Relaxed structures from a DFT study of the etch step (*N)2SiF2 + H2O(g) + H2O(g) → (*N)SiF2(OH) + *NH + H2O(g) (H2O breaking the Si-N back bond, with a second H2O as the proton's relay; once the site has reacted with 1 HF; the site also has a dative bond to *NH2) on β-Si3N4(0001) with 6.0 NH2 and 6.0 NH per nm²

They can include metastable forms, forms that only their symmetry keeps from distorting, and reference structures, such as a clean host or a free molecule. Many lattices were held, and may come from another functional. Learned potentials proposed many of the starting structures, and made any amorphous part.

A slab (2 F, 48 H, 68 N, 2 O and 45 Si atoms), relaxed in r2SCAN+rVV10 with the first 60 atoms held:
165
Lattice="13.1581 0 0 -6.5791 11.3953 0 0 0 27.5" pbc="T T F"
H 10.907 0.976 6
H 6.859 1.361 6
H 1.971 1.461 6
H 4.328 4.775 6
H 0.28 5.159 6
H 8.55 5.26 6
H -2.251 8.573 6
H 6.859 8.958 6
H 1.971 9.058 6
H 4.546 1.866 6.36
H -0.657 2.727 6.36
H 9.269 3.005 6.359
H -2.033 5.664 6.36
H 5.922 6.525 6.36
H 2.689 6.803 6.359
H 4.546 9.463 6.36
H -0.657 10.323 6.36
H -3.89 10.602 6.359
N 8.772 0 7.197
Si 10.487 0.212 7.197
Si 7.731 1.379 7.197
Si 1.52 2.207 7.197
N -0.203 2.392 7.197
N 4.609 2.426 7.197
N 8.752 2.779 7.197
N 2.193 3.798 7.197
Si 3.908 4.011 7.197
Si 1.152 5.177 7.197
Si 8.099 6.006 7.197
N -1.97 6.225 7.197
N 6.376 6.191 7.197
N 2.173 6.577 7.197
N -4.386 7.597 7.197
Si -2.672 7.809 7.197
Si 7.731 8.975 7.197
Si 1.52 9.804 7.197
N -0.203 9.989 7.197
N 4.609 10.023 7.197
N -4.406 10.375 7.197
N 4.386 0 8.649
N 10.985 1.02 8.649
N 1.97 1.372 8.649
N 6.783 1.406 8.649
Si 5.059 1.591 8.649
Si -1.152 2.42 8.649
Si 9.251 3.586 8.649
N -2.193 3.799 8.649
N 4.406 4.818 8.649
N 0.203 5.205 8.649
N 8.549 5.171 8.649
Si -1.52 5.389 8.649
Si 5.427 6.218 8.649
Si 2.672 7.384 8.649
N 4.386 7.597 8.649
N -2.173 8.617 8.649
N 1.97 8.969 8.649
N 6.782 9.003 8.649
Si 5.059 9.188 8.649
Si -1.152 10.017 8.649
Si -3.908 11.183 8.649
Si 10.502 0.194 10.103
Si 7.742 1.371 10.091
N -0.223 2.405 10.096
N 4.621 2.416 10.089
N 8.758 2.777 10.084
N 2.192 3.778 10.12
Si 3.905 3.997 10.097
Si 1.167 5.168 10.095
Si 8.076 6.011 10.097
N -1.957 6.223 10.087
N 6.354 6.193 10.097
N 2.18 6.582 10.089
N 8.77 7.598 10.131
Si -2.667 7.803 10.099
Si 7.745 8.994 10.097
Si 1.506 9.797 10.103
N -0.218 9.988 10.096
N 4.634 10.011 10.103
N -4.387 10.388 10.098
N 2.207 11.385 10.128
Si 1.512 2.179 10.166
N 6.805 1.39 11.537
Si 5.09 1.6 11.547
Si -1.22 2.45 11.49
Si 9.22 3.605 11.53
N 4.376 4.812 11.545
N 0.221 5.18 11.546
N 8.508 5.166 11.544
Si -1.49 5.397 11.535
N 4.387 0.013 11.647
N 11.009 0.999 11.576
N 1.859 1.348 11.647
N 10.928 3.827 11.593
Si 5.401 6.191 11.558
Si 2.669 7.384 11.553
N -2.17 8.596 11.557
N 1.953 8.96 11.553
N 6.806 9.012 11.561
Si 5.082 9.176 11.561
Si -1.171 10.01 11.554
Si -3.915 11.228 11.56
N 4.388 7.598 11.656
N 4.687 2.508 12.923
N 8.745 2.709 12.906
N -1.99 6.238 12.927
N 6.413 6.196 12.938
N 2.18 6.499 12.927
N -0.169 9.995 12.94
N 4.609 10.077 12.945
N -4.349 10.232 12.927
Si 10.435 0.212 13.033
Si 7.709 1.352 13.006
N -0.307 2.585 12.992
Si 3.856 3.995 12.999
Si 1.186 5.115 13.007
Si 8.101 5.963 13.018
Si -2.661 7.797 13.015
Si 7.745 8.862 13.006
Si 1.526 9.78 13.016
H 13.035 0.166 13.105
N 2.165 3.711 13.137
N 2.167 11.379 13.145
N 8.798 7.53 13.174
Si 1.463 2.075 13.392
H -0.426 3.54 13.375
H 4.304 1.868 13.615
H -2.351 5.599 13.632
H 2.936 6.452 13.615
H -3.578 10.176 13.598
H -0.507 10.67 13.627
H -5.285 11.108 13.584
H -0.902 2.076 13.683
H 9.36 2.902 13.687
H 6.051 6.826 13.653
H 4.272 9.444 13.671
O 0.524 0.417 13.785
F 2.742 1.254 14.098
N 6.761 1.293 14.441
N 4.258 4.916 14.414
N 0.157 5.071 14.384
N 8.636 5.122 14.438
N -2.244 8.695 14.426
N 6.771 8.834 14.431
N 2.111 8.969 14.415
N 10.95 1.04 14.466
H 6.095 2.024 14.639
H 5.237 5.073 14.61
H -0.438 5.849 14.619
H 1.833 8.011 14.577
H -1.27 8.917 14.579
H 8.15 4.263 14.662
H 6.214 9.645 14.661
F 0.991 2.455 15.036
H 11.67 0.642 15.068
H 10.208 1.392 15.056
H 0.471 4.518 15.17
H 3.763 4.606 15.242
H 7.207 0.929 15.27
H 8.666 5.722 15.254
H -2.709 8.419 15.28
H 7.301 8.562 15.251
H 2.133 9.51 15.269
H 0.425 1.075 16.01
O -0.066 0.434 16.561
H -0.093 0.838 17.432

A slab (2 F, 48 H, 68 N, 2 O and 45 Si atoms), relaxed in r2SCAN+rVV10 with the first 60 atoms held:
165
Lattice="13.1581 0 0 -6.5791 11.3953 0 0 0 27.5" pbc="T T F"
H 10.907 0.976 6
H 6.859 1.361 6
H 1.971 1.461 6
H 4.328 4.775 6
H 0.28 5.159 6
H 8.55 5.26 6
H -2.251 8.573 6
H 6.859 8.958 6
H 1.971 9.058 6
H 4.546 1.866 6.36
H -0.657 2.727 6.36
H 9.269 3.005 6.359
H -2.033 5.664 6.36
H 5.922 6.525 6.36
H 2.689 6.803 6.359
H 4.546 9.463 6.36
H -0.657 10.323 6.36
H -3.89 10.602 6.359
N 8.772 0 7.197
Si 10.487 0.212 7.197
Si 7.731 1.379 7.197
Si 1.52 2.207 7.197
N -0.203 2.392 7.197
N 4.609 2.426 7.197
N 8.752 2.779 7.197
N 2.193 3.798 7.197
Si 3.908 4.011 7.197
Si 1.152 5.177 7.197
Si 8.099 6.006 7.197
N -1.97 6.225 7.197
N 6.376 6.191 7.197
N 2.173 6.577 7.197
N -4.386 7.597 7.197
Si -2.672 7.809 7.197
Si 7.731 8.975 7.197
Si 1.52 9.804 7.197
N -0.203 9.989 7.197
N 4.609 10.023 7.197
N -4.406 10.375 7.197
N 4.386 0 8.649
N 10.985 1.02 8.649
N 1.97 1.372 8.649
N 6.783 1.406 8.649
Si 5.059 1.591 8.649
Si -1.152 2.42 8.649
Si 9.251 3.586 8.649
N -2.193 3.799 8.649
N 4.406 4.818 8.649
N 0.203 5.205 8.649
N 8.549 5.171 8.649
Si -1.52 5.389 8.649
Si 5.427 6.218 8.649
Si 2.672 7.384 8.649
N 4.386 7.597 8.649
N -2.173 8.617 8.649
N 1.97 8.969 8.649
N 6.782 9.003 8.649
Si 5.059 9.188 8.649
Si -1.152 10.017 8.649
Si -3.908 11.183 8.649
N 8.767 0.002 10.124
Si 10.486 0.202 10.1
Si 7.738 1.395 10.101
Si 1.499 2.213 10.089
N -0.224 2.399 10.098
N 4.629 2.421 10.094
N 8.761 2.798 10.099
Si 3.916 4 10.113
Si 1.159 5.186 10.12
Si 8.083 6.002 10.1
N -1.939 6.214 10.101
N 6.357 6.182 10.093
N 2.18 6.589 10.09
N 8.773 7.59 10.128
Si -2.662 7.793 10.1
Si 7.741 8.98 10.1
Si 1.51 9.805 10.099
N -0.214 9.986 10.09
N 4.619 10.016 10.092
N -4.38 10.366 10.088
N 2.196 3.797 10.166
N 1.994 1.328 11.452
Si 2.68 7.403 11.542
N -2.176 8.615 11.548
N 1.959 8.973 11.549
Si -3.874 11.18 11.53
N 10.965 1.006 11.555
N 6.795 1.433 11.556
Si 5.077 1.593 11.552
Si -1.177 2.409 11.551
Si 9.247 3.611 11.561
N 4.397 4.802 11.58
N 0.241 5.188 11.595
N 8.537 5.185 11.556
Si -1.483 5.384 11.567
Si 5.414 6.214 11.555
N 4.397 7.61 11.63
N 6.808 9.051 11.56
Si 5.085 9.197 11.553
Si -1.144 9.999 11.553
N -2.19 3.805 11.658
N -2.165 11.389 11.655
H 2.226 1.976 12.201
N 4.516 2.456 12.921
N 8.747 2.732 12.943
N -2.044 6.264 12.917
N 6.446 6.27 12.908
N 2.22 6.501 12.903
N -0.15 9.993 12.938
N 4.585 10.066 12.935
Si 10.459 0.22 13.024
Si 7.718 1.365 13.017
H 0.248 1.463 13.044
N -0.218 2.364 12.979
Si 8.132 6.051 13.004
Si -2.678 7.841 13.011
Si 7.718 9.008 13.037
Si 1.545 9.791 13.02
N -4.405 10.409 12.988
Si 3.94 4.065 13.086
Si 1.146 5.193 13.104
N -4.381 7.649 13.167
N 2.175 11.392 13.16
N 2.227 3.86 13.505
H -2.422 5.64 13.63
H 2.935 6.534 13.629
H 6.09 6.928 13.603
H -3.602 10.237 13.606
H -0.499 10.664 13.621
H 4.275 1.81 13.668
H 9.48 2.74 13.65
H 4.23 9.429 13.65
H -0.856 2.437 13.768
H 1.958 0.512 13.912
N 6.718 1.303 14.424
N 4.529 4.954 14.426
N 8.676 5.223 14.42
H -0.45 6.251 14.37
N -2.234 8.741 14.415
N 6.737 8.919 14.447
N 2.109 8.965 14.422
N 10.874 1.051 14.493
H 5.515 5.164 14.477
N 0.233 5.516 14.515
O 2.1 1.186 14.63
H 6.125 2.093 14.638
H 8.331 4.283 14.568
H 1.775 8.03 14.616
H -1.254 8.938 14.563
H 6.128 9.696 14.664
Si 1.909 2.785 14.782
H 11.756 0.811 14.944
H -0.2 4.765 15.031
H 10.146 0.932 15.188
H 7.166 0.95 15.259
H 4.133 4.715 15.324
H 8.625 5.767 15.272
H -2.681 8.437 15.27
H 7.26 8.672 15.279
H 2.156 9.52 15.266
F 0.538 2.989 15.578
H 0.845 0.362 15.82
F 2.967 3.082 15.953
O 0.047 0.08 16.302
H -0.081 0.783 16.948

A slab (2 F, 48 H, 68 N, 2 O and 45 Si atoms), relaxed in r2SCAN+rVV10 with the first 60 atoms held:
165
Lattice="13.1581 0 0 -6.5791 11.3953 0 0 0 27.5" pbc="T T F"
H 10.907 0.976 6
H 6.859 1.361 6
H 1.971 1.461 6
H 4.328 4.775 6
H 0.28 5.159 6
H 8.55 5.26 6
H -2.251 8.573 6
H 6.859 8.958 6
H 1.971 9.058 6
H 4.546 1.866 6.36
H -0.657 2.727 6.36
H 9.269 3.005 6.359
H -2.033 5.664 6.36
H 5.922 6.525 6.36
H 2.689 6.803 6.359
H 4.546 9.463 6.36
H -0.657 10.323 6.36
H -3.89 10.602 6.359
N 8.772 0 7.197
Si 10.487 0.212 7.197
Si 7.731 1.379 7.197
Si 1.52 2.207 7.197
N -0.203 2.392 7.197
N 4.609 2.426 7.197
N 8.752 2.779 7.197
N 2.193 3.798 7.197
Si 3.908 4.011 7.197
Si 1.152 5.177 7.197
Si 8.099 6.006 7.197
N -1.97 6.225 7.197
N 6.376 6.191 7.197
N 2.173 6.577 7.197
N -4.386 7.597 7.197
Si -2.672 7.809 7.197
Si 7.731 8.975 7.197
Si 1.52 9.804 7.197
N -0.203 9.989 7.197
N 4.609 10.023 7.197
N -4.406 10.375 7.197
N 4.386 0 8.649
N 10.985 1.02 8.649
N 1.97 1.372 8.649
N 6.783 1.406 8.649
Si 5.059 1.591 8.649
Si -1.152 2.42 8.649
Si 9.251 3.586 8.649
N -2.193 3.799 8.649
N 4.406 4.818 8.649
N 0.203 5.205 8.649
N 8.549 5.171 8.649
Si -1.52 5.389 8.649
Si 5.427 6.218 8.649
Si 2.672 7.384 8.649
N 4.386 7.597 8.649
N -2.173 8.617 8.649
N 1.97 8.969 8.649
N 6.782 9.003 8.649
Si 5.059 9.188 8.649
Si -1.152 10.017 8.649
Si -3.908 11.183 8.649
N 8.767 0.002 10.123
Si 10.486 0.202 10.1
Si 7.738 1.395 10.101
Si 1.499 2.214 10.089
N -0.225 2.399 10.098
N 4.63 2.421 10.094
N 8.761 2.798 10.1
Si 3.916 4 10.113
Si 1.159 5.187 10.12
Si 8.083 6.002 10.1
N -1.939 6.214 10.102
N 6.357 6.181 10.093
N 2.18 6.589 10.09
N 8.773 7.589 10.128
Si -2.662 7.794 10.1
Si 7.741 8.98 10.1
Si 1.51 9.805 10.099
N -0.214 9.985 10.09
N 4.618 10.016 10.091
N -4.379 10.366 10.088
N 2.196 3.797 10.167
N 1.995 1.329 11.451
Si 2.68 7.403 11.542
N -2.177 8.616 11.548
N 1.959 8.973 11.549
Si -3.874 11.18 11.528
N 10.965 1.006 11.556
N 6.796 1.432 11.556
Si 5.077 1.592 11.552
Si -1.177 2.409 11.551
Si 9.248 3.611 11.561
N 4.397 4.802 11.58
N 0.241 5.189 11.596
N 8.538 5.185 11.557
Si -1.482 5.385 11.568
Si 5.414 6.214 11.555
N 4.397 7.61 11.63
N 6.807 9.052 11.559
Si 5.084 9.196 11.552
Si -1.144 9.999 11.553
N -2.189 3.806 11.659
N -2.165 11.389 11.656
H 2.229 1.976 12.199
N 4.518 2.456 12.921
N 8.749 2.731 12.944
N -2.042 6.268 12.919
N 6.445 6.271 12.907
N 2.22 6.5 12.902
N -0.15 9.99 12.939
N 4.583 10.064 12.935
Si 10.46 0.219 13.024
Si 7.719 1.365 13.018
H 0.248 1.462 13.044
N -0.216 2.364 12.978
Si 8.131 6.052 13.003
Si -2.68 7.844 13.012
Si 7.716 9.008 13.035
Si 1.545 9.79 13.02
N -4.406 10.409 12.987
Si 3.942 4.065 13.086
Si 1.147 5.191 13.105
N -4.383 7.65 13.166
N 2.175 11.391 13.162
N 2.229 3.859 13.508
H 9.483 2.736 13.65
H -2.421 5.645 13.632
H 2.935 6.534 13.628
H 6.09 6.929 13.602
H 4.227 9.428 13.648
H -3.601 10.235 13.602
H -0.5 10.66 13.624
H 4.28 1.81 13.668
H -0.851 2.443 13.77
H 1.964 0.508 13.906
N 6.718 1.306 14.424
N 4.531 4.954 14.426
N 8.675 5.223 14.42
H -0.462 6.233 14.373
N -2.248 8.752 14.414
N 6.735 8.919 14.445
N 2.11 8.962 14.42
N 10.878 1.048 14.494
H 5.516 5.166 14.476
N 0.233 5.51 14.515
O 2.11 1.182 14.625
H 6.126 2.098 14.635
H 8.336 4.281 14.561
H 1.778 8.026 14.611
H -1.271 8.945 14.586
H 6.125 9.696 14.661
Si 1.916 2.78 14.781
H 11.764 0.811 14.939
H -0.177 4.756 15.046
H 10.154 0.922 15.192
H 7.17 0.963 15.262
H 4.134 4.716 15.323
H 8.607 5.764 15.273
H -2.731 8.486 15.263
H 7.257 8.673 15.278
H 2.155 9.514 15.266
F 0.545 2.98 15.58
H 0.877 0.327 15.813
F 2.974 3.076 15.953
O 0.076 0.055 16.297
H -0.045 0.762 16.938

A slab (2 F, 48 H, 68 N, 2 O and 45 Si atoms), relaxed in r2SCAN+rVV10 with the first 60 atoms held:
165
Lattice="13.1581 0 0 -6.5791 11.3953 0 0 0 27.5" pbc="T T F"
H 10.907 0.976 6
H 6.859 1.361 6
H 1.971 1.461 6
H 4.328 4.775 6
H 0.28 5.159 6
H 8.55 5.26 6
H -2.251 8.573 6
H 6.859 8.958 6
H 1.971 9.058 6
H 4.546 1.866 6.36
H -0.657 2.727 6.36
H 9.269 3.005 6.359
H -2.033 5.664 6.36
H 5.922 6.525 6.36
H 2.689 6.803 6.359
H 4.546 9.463 6.36
H -0.657 10.323 6.36
H -3.89 10.602 6.359
N 8.772 0 7.197
Si 10.487 0.212 7.197
Si 7.731 1.379 7.197
Si 1.52 2.207 7.197
N -0.203 2.392 7.197
N 4.609 2.426 7.197
N 8.752 2.779 7.197
N 2.193 3.798 7.197
Si 3.908 4.011 7.197
Si 1.152 5.177 7.197
Si 8.099 6.006 7.197
N -1.97 6.225 7.197
N 6.376 6.191 7.197
N 2.173 6.577 7.197
N -4.386 7.597 7.197
Si -2.672 7.809 7.197
Si 7.731 8.975 7.197
Si 1.52 9.804 7.197
N -0.203 9.989 7.197
N 4.609 10.023 7.197
N -4.406 10.375 7.197
N 4.386 0 8.649
N 10.985 1.02 8.649
N 1.97 1.372 8.649
N 6.783 1.406 8.649
Si 5.059 1.591 8.649
Si -1.152 2.42 8.649
Si 9.251 3.586 8.649
N -2.193 3.799 8.649
N 4.406 4.818 8.649
N 0.203 5.205 8.649
N 8.549 5.171 8.649
Si -1.52 5.389 8.649
Si 5.427 6.218 8.649
Si 2.672 7.384 8.649
N 4.386 7.597 8.649
N -2.173 8.617 8.649
N 1.97 8.969 8.649
N 6.782 9.003 8.649
Si 5.059 9.188 8.649
Si -1.152 10.017 8.649
Si -3.908 11.183 8.649
N 8.77 0.008 10.123
Si 10.49 0.203 10.1
Si 7.736 1.396 10.1
Si 1.502 2.211 10.096
N -0.22 2.404 10.091
N 4.625 2.418 10.088
N 8.757 2.797 10.095
Si 3.918 3.999 10.117
Si 1.159 5.19 10.121
Si 8.085 6.004 10.098
N -1.936 6.212 10.102
N 6.359 6.184 10.09
N 2.178 6.594 10.095
N -4.381 7.59 10.128
Si -2.659 7.792 10.102
Si 7.743 8.982 10.099
Si 1.508 9.815 10.094
N -0.215 9.985 10.091
N 4.619 10.015 10.091
N -4.385 10.37 10.094
N 2.196 3.801 10.183
N 1.992 1.331 11.464
Si 5.064 1.565 11.535
Si -1.165 2.409 11.549
Si 5.417 6.22 11.55
Si 2.677 7.428 11.535
N 1.962 8.993 11.545
N 10.976 1.008 11.551
N 6.787 1.428 11.551
Si 9.249 3.606 11.553
N -2.191 3.801 11.644
N 4.405 4.806 11.584
N 0.243 5.213 11.608
N 8.538 5.18 11.55
Si -1.491 5.377 11.565
N 4.394 7.613 11.634
N -2.159 8.592 11.556
N 6.808 9.034 11.555
Si 5.088 9.201 11.553
Si -1.147 9.99 11.556
Si -3.9 11.173 11.558
N -2.18 11.367 11.653
H 2.226 1.955 12.232
N 4.475 2.422 12.879
N -0.184 2.479 12.941
N 8.75 2.733 12.937
N -2.051 6.234 12.938
N 6.447 6.274 12.9
N 2.194 6.563 12.918
N -0.146 9.998 12.939
N 4.577 10.07 12.929
Si 10.468 0.234 13.023
Si 7.711 1.374 13.015
Si 8.128 6.038 12.997
Si -2.673 7.83 13.02
Si 7.719 8.977 13.031
Si 1.55 9.814 13.014
N -4.433 10.383 12.998
H 0.409 1.675 13.102
Si 4.01 4.042 13.097
Si 1.164 5.209 13.091
N 8.759 0.014 13.165
N -4.373 7.624 13.167
H 9.501 2.705 13.626
N 2.328 4.009 13.633
H -2.548 5.608 13.577
H 2.921 6.621 13.624
H 6.106 6.935 13.601
H -0.498 10.673 13.619
H 4.255 1.813 13.66
H 4.238 9.438 13.653
H -3.655 10.288 13.658
H -0.769 2.614 13.757
H -0.712 5.898 14.255
N 6.699 1.322 14.414
H 5.779 4.871 14.387
N 8.67 5.199 14.407
N -2.225 8.728 14.419
N 6.707 8.839 14.426
N 2.118 8.994 14.427
N 10.911 1.084 14.464
H 8.372 4.241 14.533
N 4.805 4.625 14.498
N 0.127 5.363 14.488
H 6.092 2.107 14.614
H 1.732 8.082 14.624
H -1.248 8.94 14.563
H 6.146 9.653 14.648
H -5.475 11.38 14.619
H 11.848 0.872 14.809
H 4.356 5.278 15.124
H 10.252 0.912 15.215
Si 2.154 3.454 15.231
H 7.16 1.011 15.259
H 8.613 5.723 15.27
H 0.599 5.836 15.256
H -2.684 8.454 15.277
H 7.248 8.602 15.251
H 2.144 9.567 15.261
O 0.503 0.196 15.354
H 0.05 3.657 15.396
F 3.086 2.198 15.514
H 0.67 1.124 15.585
O 0.682 2.969 15.711
F 2.59 4.594 16.268

A slab (2 F, 48 H, 68 N, 2 O and 45 Si atoms), relaxed in r2SCAN+rVV10 with the first 60 atoms held:
165
Lattice="13.1581 0 0 -6.5791 11.3953 0 0 0 27.5" pbc="T T F"
H 10.907 0.976 6
H 6.859 1.361 6
H 1.971 1.461 6
H 4.328 4.775 6
H 0.28 5.159 6
H 8.55 5.26 6
H -2.251 8.573 6
H 6.859 8.958 6
H 1.971 9.058 6
H 4.546 1.866 6.36
H -0.657 2.727 6.36
H 9.269 3.005 6.359
H -2.033 5.664 6.36
H 5.922 6.525 6.36
H 2.689 6.803 6.359
H 4.546 9.463 6.36
H -0.657 10.323 6.36
H -3.89 10.602 6.359
N 8.772 0 7.197
Si 10.487 0.212 7.197
Si 7.731 1.379 7.197
Si 1.52 2.207 7.197
N -0.203 2.392 7.197
N 4.609 2.426 7.197
N 8.752 2.779 7.197
N 2.193 3.798 7.197
Si 3.908 4.011 7.197
Si 1.152 5.177 7.197
Si 8.099 6.006 7.197
N -1.97 6.225 7.197
N 6.376 6.191 7.197
N 2.173 6.577 7.197
N -4.386 7.597 7.197
Si -2.672 7.809 7.197
Si 7.731 8.975 7.197
Si 1.52 9.804 7.197
N -0.203 9.989 7.197
N 4.609 10.023 7.197
N -4.406 10.375 7.197
N 4.386 0 8.649
N 10.985 1.02 8.649
N 1.97 1.372 8.649
N 6.783 1.406 8.649
Si 5.059 1.591 8.649
Si -1.152 2.42 8.649
Si 9.251 3.586 8.649
N -2.193 3.799 8.649
N 4.406 4.818 8.649
N 0.203 5.205 8.649
N 8.549 5.171 8.649
Si -1.52 5.389 8.649
Si 5.427 6.218 8.649
Si 2.672 7.384 8.649
N 4.386 7.597 8.649
N -2.173 8.617 8.649
N 1.97 8.969 8.649
N 6.782 9.003 8.649
Si 5.059 9.188 8.649
Si -1.152 10.017 8.649
Si -3.908 11.183 8.649
Si 10.493 0.191 10.092
Si 7.743 1.373 10.096
Si 1.516 2.196 10.135
N -0.215 2.399 10.086
N 4.625 2.42 10.095
N 8.766 2.781 10.096
N 2.195 3.789 10.119
Si 3.91 4.002 10.097
Si 1.165 5.175 10.095
Si 8.086 6.013 10.098
N -1.951 6.22 10.093
N 6.362 6.191 10.091
N 2.172 6.588 10.091
N -4.384 7.6 10.121
Si -2.665 7.805 10.105
Si 7.74 8.99 10.101
Si 1.498 9.798 10.101
N -0.225 9.989 10.099
N 4.624 10.01 10.097
N -4.401 10.399 10.108
N 2.201 11.383 10.117
N 6.813 1.37 11.544
Si -1.197 2.422 11.488
Si 9.237 3.607 11.547
N 4.374 4.838 11.531
Si -1.493 5.395 11.546
Si 5.41 6.21 11.546
N 6.787 8.982 11.545
N 10.993 1.002 11.554
N 1.915 1.389 11.614
Si 5.102 1.606 11.554
N -2.197 3.81 11.631
N 0.224 5.165 11.554
N 8.538 5.181 11.55
Si 2.662 7.391 11.554
N 4.379 7.6 11.649
N -2.18 8.609 11.56
N 1.944 8.963 11.552
Si 5.077 9.177 11.555
Si -1.18 10.019 11.561
Si -3.926 11.221 11.579
N 4.381 0.026 11.661
N -0.197 2.415 12.949
N 4.759 2.576 12.915
N 8.746 2.722 12.922
N 6.413 6.186 12.93
N -2.002 6.262 12.92
N 2.167 6.517 12.938
N -0.172 10.006 12.946
N 4.571 10.044 12.947
N -4.469 10.312 12.926
Si 10.45 0.201 12.999
Si 7.717 1.363 13.025
Si 3.93 4.058 13.014
Si 1.174 5.135 13.01
Si 8.106 6.004 13.012
Si -2.687 7.826 13.034
Si 7.707 8.932 13.014
Si 1.522 9.795 13.01
N 2.18 11.385 13.138
Si 1.635 2.15 13.228
N 2.224 3.767 13.171
N 8.769 7.584 13.157
H -0.38 3.288 13.484
H -0.701 1.739 13.588
H 2.931 6.467 13.617
H 6.061 6.836 13.633
H 4.115 9.402 13.601
H -0.502 10.69 13.627
H 4.599 1.992 13.725
H -2.314 5.631 13.653
H 9.072 3.162 13.775
H -4.027 10.618 13.78
F 2.816 1.194 13.932
N 11.117 0.986 14.403
N 0.134 5.021 14.384
N 4.281 4.983 14.424
N 6.722 8.832 14.427
N 2.11 8.982 14.415
N 6.817 1.277 14.481
N 8.612 5.163 14.453
H -0.492 5.8 14.543
N -2.187 8.501 14.53
H 1.807 8.03 14.57
H -1.248 8.876 14.567
H 6.043 9.559 14.591
H 5.247 5.155 14.656
H 10.6 1.732 14.85
H 6.151 1.945 14.844
H 7.961 4.477 14.817
F 1.026 2.09 14.881
H -2.824 9.095 15.04
H 11.506 0.373 15.106
H 7.25 0.764 15.236
H 3.738 4.72 15.24
H 0.623 4.765 15.236
H 8.877 5.797 15.198
H 7.204 8.562 15.274
H 2.072 9.524 15.268
H 3.8 1.381 15.625
H 1.759 3.098 15.974
O 4.389 1.885 16.202
H 3.826 2.633 16.461
O 2.21 3.75 16.558
H 1.843 3.603 17.435

A slab (2 F, 48 H, 68 N, 2 O and 45 Si atoms), relaxed in r2SCAN+rVV10 with the first 60 atoms held:
165
Lattice="13.1581 0 0 -6.5791 11.3953 0 0 0 27.5" pbc="T T F"
H 10.907 0.976 6
H 6.859 1.361 6
H 1.971 1.461 6
H 4.328 4.775 6
H 0.28 5.159 6
H 8.55 5.26 6
H -2.251 8.573 6
H 6.859 8.958 6
H 1.971 9.058 6
H 4.546 1.866 6.36
H -0.657 2.727 6.36
H 9.269 3.005 6.359
H -2.033 5.664 6.36
H 5.922 6.525 6.36
H 2.689 6.803 6.359
H 4.546 9.463 6.36
H -0.657 10.323 6.36
H -3.89 10.602 6.359
N 8.772 0 7.197
Si 10.487 0.212 7.197
Si 7.731 1.379 7.197
Si 1.52 2.207 7.197
N -0.203 2.392 7.197
N 4.609 2.426 7.197
N 8.752 2.779 7.197
N 2.193 3.798 7.197
Si 3.908 4.011 7.197
Si 1.152 5.177 7.197
Si 8.099 6.006 7.197
N -1.97 6.225 7.197
N 6.376 6.191 7.197
N 2.173 6.577 7.197
N -4.386 7.597 7.197
Si -2.672 7.809 7.197
Si 7.731 8.975 7.197
Si 1.52 9.804 7.197
N -0.203 9.989 7.197
N 4.609 10.023 7.197
N -4.406 10.375 7.197
N 4.386 0 8.649
N 10.985 1.02 8.649
N 1.97 1.372 8.649
N 6.783 1.406 8.649
Si 5.059 1.591 8.649
Si -1.152 2.42 8.649
Si 9.251 3.586 8.649
N -2.193 3.799 8.649
N 4.406 4.818 8.649
N 0.203 5.205 8.649
N 8.549 5.171 8.649
Si -1.52 5.389 8.649
Si 5.427 6.218 8.649
Si 2.672 7.384 8.649
N 4.386 7.597 8.649
N -2.173 8.617 8.649
N 1.97 8.969 8.649
N 6.782 9.003 8.649
Si 5.059 9.188 8.649
Si -1.152 10.017 8.649
Si -3.908 11.183 8.649
Si 10.492 0.192 10.091
Si 7.742 1.373 10.097
Si 1.517 2.196 10.136
N -0.214 2.401 10.084
N 4.627 2.421 10.097
N 8.765 2.781 10.097
N 2.197 3.789 10.121
Si 3.912 4.002 10.097
Si 1.165 5.172 10.095
Si 8.086 6.012 10.1
N -1.951 6.22 10.094
N 6.362 6.193 10.091
N 2.172 6.586 10.09
N -4.384 7.599 10.12
Si -2.665 7.806 10.105
Si 7.741 8.991 10.1
Si 1.497 9.8 10.098
N -0.225 9.989 10.098
N 4.624 10.01 10.097
N -4.4 10.398 10.109
N 2.201 11.384 10.113
N 6.813 1.366 11.543
Si -1.197 2.423 11.485
N 4.381 4.838 11.533
Si -1.494 5.394 11.547
Si 5.41 6.215 11.545
Si 2.659 7.394 11.547
N 1.945 8.964 11.547
N 6.789 8.983 11.546
N 10.994 1.003 11.55
N 1.916 1.39 11.614
Si 5.104 1.607 11.559
Si 9.233 3.604 11.553
N -2.2 3.81 11.631
N 0.224 5.16 11.554
N 8.531 5.178 11.555
N -2.181 8.609 11.559
Si 5.078 9.181 11.555
Si -1.18 10.019 11.562
Si -3.923 11.225 11.581
N 4.383 0.026 11.659
N 4.376 7.603 11.653
N -0.196 2.414 12.941
N 4.767 2.576 12.924
N 8.74 2.719 12.929
N 6.409 6.214 12.936
N -1.996 6.263 12.923
N 2.151 6.52 12.929
N -0.171 10 12.945
N 4.575 10.047 12.948
N -4.467 10.322 12.933
Si 10.452 0.205 12.997
Si 7.715 1.356 13.027
Si 3.927 4.052 13.01
Si 1.173 5.127 13.01
Si 8.105 6.007 13.016
Si -2.684 7.826 13.035
Si 7.715 8.94 13.012
Si 1.522 9.795 13.003
N 2.185 11.38 13.123
Si 1.641 2.142 13.238
N 2.226 3.765 13.173
N 8.77 7.587 13.152
H -0.383 3.284 13.477
H -0.698 1.737 13.579
H 2.886 6.536 13.631
H 6.115 6.953 13.58
H 4.118 9.406 13.601
H -0.494 10.691 13.625
H 4.597 1.984 13.729
H -2.293 5.633 13.663
H 9.03 3.184 13.782
H -4.054 10.662 13.79
F 2.826 1.213 13.937
N 11.11 0.995 14.399
N 0.149 5.006 14.394
N 6.72 8.827 14.421
N 2.106 8.981 14.415
N 6.815 1.222 14.479
N 4.32 4.91 14.453
N 8.596 5.163 14.458
H 5.128 5.506 14.53
N -2.184 8.499 14.533
H -0.464 5.783 14.602
H 1.736 8.058 14.599
H -1.244 8.873 14.555
H 6.048 9.562 14.582
H 10.601 1.754 14.832
H 7.918 4.515 14.845
H 6.216 1.918 14.912
F 1.011 2.079 14.872
H -2.813 9.128 15.011
H 11.502 0.393 15.11
H 7.314 0.727 15.206
H 0.617 4.662 15.226
H 3.619 5.034 15.171
H 8.894 5.795 15.192
H 7.21 8.573 15.269
H 2.084 9.548 15.254
H 5.051 3.636 15.619
H 1.934 2.931 16.004
O 5.257 2.945 16.285
O 2.376 3.55 16.624
H 4.381 2.809 16.673
H 1.914 3.434 17.459
